Simulation summary

DFT-HSE06 predicts that a Si dangling bond (backed by two Si and one O) near the interface of SiO2 on Si(001) (1.2 Å into the Si from interface 1, total charge 0, reaction: Si-H + H′2 → Si-H′ + HH′) (remark: one path at one site in one model; this method missed its lab check) has a ΔE‡ (forward) of 2.09 eV, a reverse activation energy of 1.53 eV and an EFS − EIS of 0.56 eV. DFT-HSE06 predicts that oxygen vacancy (V_O) close to the interface between amorphous HfO2 and amorphous In3GaZn2O8 (0.5 Å into the amorphous In3GaZn2O8 from interface 1, total charge +1, reaction: H in the O vacancy → the vacancy + H on a nearby anion) (remark: one path at one site in one model; not checked against measurements) has a ΔE‡ (forward) of 1.41 eV. r²SCAN+rVV10 gives a Si dangling bond (backed by two Si and one Ge, a centre of the Pb family) near the interface of SiO2 on strained Si0.75Ge0.25(001), lattice-matched in-plane to Si (0.9 Å into the Si0.75Ge0.25 from interface 1, total charge 0, reaction: Si-H + H′2 → Si-H′ + HH′) (remark: one path at one site in one model; the same calculation in HSE06 missed its lab check) a ΔE‡ (forward) of 2.49 eV, a reverse activation energy of 2.40 eV and an EFS − EIS of 0.09 eV. r²SCAN+rVV10 predicts that a gallium dangling bond back-bonded to three nitrogen atoms near the interface of Si3N4 on polar GaN faces (0.6 Å into the GaN from interface 1, the Ga face, (0001), of GaN against Si3N4, total charge 0, reaction: Ga• + H2 → Ga-H + H) (remark: one path at one site in one model; the released atom ends up bonded, not free; the H2 is bound to the site; not checked against measurements) has a ΔE‡ (forward) of 0.61 eV, a reverse activation energy of 1.26 eV and an EFS − EIS of -0.65 eV. r²SCAN+rVV10 predicts that a near-interface Si dangling bond with three Si back-bonds at HfO2/Si(001) (0.6 Å into the Si from interface 1, the upper (001) face of Si against HfO2, total charge 0, reaction: Si• + H2 → Si-H + H) (remark: one path at one site in one model; the released atom ends up bonded, not free; the same calculation in HSE06 missed its lab check) has a ΔE‡ (forward) of 1.03 eV, a reverse activation energy of 0.71 eV and an EFS − EIS of 0.32 eV. RPBE predicts that oxygen vacancy (V_O) close to the interface between amorphous HfO2 and amorphous InGaZn4O7 (6.7 Å into the amorphous InGaZn4O7 from interface 1, total charge 0, reaction: the O vacancy + H2 → 2 H on its cations) (remark: one path at one site in one model; not checked against measurements) has a ΔE‡ (forward) of 1.58 eV, a reverse activation energy of 0.67 eV and an EFS − EIS of 0.92 eV. DFT-r2SCAN predicts that a Si dangling bond (Si₂Ge back-bonds) near the interface of HfO2/SiO2 with Si0.75Ge0.25(001) strained to the Si lattice (0.4 Å into the Si0.75Ge0.25 from interface 1, the upper (001) face of Si0.75Ge0.25 against SiO2, total charge 0, reaction: Si• + H2 → Si-H + H) (remark: one path at one site in one model; the released atom ends up bonded, not free; a higher saddle may be missing; the same calculation in HSE06 missed its lab check) has a ΔE‡ (forward) of 1.40 eV. RPBE predicts that a near-interface As dangling bond back-bonded to one Al, one Ga and one In in Al2O3/As-terminated In0.5Ga0.5As(001) (1.0 Å into the In0.5Ga0.5As from interface 2, the lower As-terminated (001) face of In0.5Ga0.5As against Al2O3, total charge 0, reaction: As-H + H2O → As-OH + H2) (remark: one path at one site in one model; an end point may not be fully relaxed; more than one step, with one saddle converged; the path dips below its start; not checked against measurements) has a ΔE‡ (forward) of 0.84 eV. DFT-r2SCAN predicts that an ordinary Si-O bond in the near-interface region of a-SiO2 on a-InGaZnO4, model 2 (2.1 Å into the amorphous SiO2 from interface 1, total charge 0, reaction: Si-O + HCl → Si-Cl + H-O) (remark: one path at one site in one model; may include a change elsewhere in the stack; not checked against measurements) has a ΔE‡ (forward) of 1.53 eV, a reverse activation energy of 0.27 eV and an EFS − EIS of 1.26 eV. DFT-HSE06 predicts that a trivalent carbon defect bonded to three silicon atoms near the interface of SiO2 on the polar faces of 4H-SiC (0.8 Å into the 4H-SiC from interface 2, the C face, (000-1), of 4H-SiC against SiO2, total charge 0, reaction: C• + HF → C-F + H) (remark: one path at one site in one model; not checked against measurements) has a ΔE‡ (forward) of 2.65 eV, a reverse activation energy of 1.09 eV and an EFS − EIS of 1.55 eV. DFT-r2SCAN gives near-interface regular Hf–O bond, a-HfO2 on a-InGa3Zn2O8 (1.7 Å into the amorphous HfO2 from interface 1, total charge 0, reaction: Hf-O + H2 → Hf-H + H-O) (remark: one path at one site in one model; not checked against measurements) a ΔE‡ (forward) of 1.32 eV, a reverse activation energy of 0.65 eV and an EFS − EIS of 0.66 eV. DFT-r2SCAN gives normal O site near the interface of an amorphous Al2O3 film on amorphous InGaZn4O7 (1.3 Å into the amorphous Al2O3 from interface 2, total charge +1, reaction: O-H → H on another O, sought towards the channel's middle) (remark: one path at one site in one model; the reactants have a lower arrangement; not checked against measurements) a ΔE‡ (forward) of 0.24 eV. DFT-HSE06 gives oxygen vacancy (V_O) close to the interface between amorphous ZrO2 and amorphous SiO2 (2.7 Å into the amorphous ZrO2 from interface 1, total charge +1, reaction: H in the O vacancy → the vacancy + H on a nearby anion) (remark: one path at one site in one model; not checked against measurements) a ΔE‡ (forward) of 2.80 eV. HISS predicts that a regular Ga-O bond near the interface of Al2O3 on Ga-terminated GaAs(001) (0.6 Å into the amorphous Al2O3 from interface 1, the upper cation-terminated (001) face of GaAs against Al2O3, total charge 0, reaction: Ga-O + H2 → Ga-H + H-O) (remark: one path at one site in one model; not checked against measurements) has a ΔE‡ (forward) of 0.95 eV, a reverse activation energy of 0.60 eV and an EFS − EIS of 0.35 eV. HISS predicts that a Si dangling bond (backed by three Si) near the interface of Al2O3 on Si(001) (0.5 Å into the Si from interface 2, the lower (001) face of Si against Al2O3, total charge 0, reaction: Si-H → bare Si + H in a nearby bond) (remark: one path at one site in one model; the same calculation in HSE06 missed its lab check) has a ΔE‡ (forward) of 2.70 eV, a reverse activation energy of 0.86 eV and an EFS − EIS of 1.84 eV. HISS gives an O-vacancy defect near the Hf0.5Zr0.5O2(100) (orthorhombic)/SiO2 (amorphous) interface (1.8 Å into the orthorhombic Hf0.5Zr0.5O2 from interface 1, total charge 0, reaction: the O vacancy + H2 → 2 H on its cations) (remark: one path at one site in one model; an end point may not be fully relaxed; more than one step, with one saddle converged; not checked against measurements) a ΔE‡ (forward) of 0.57 eV.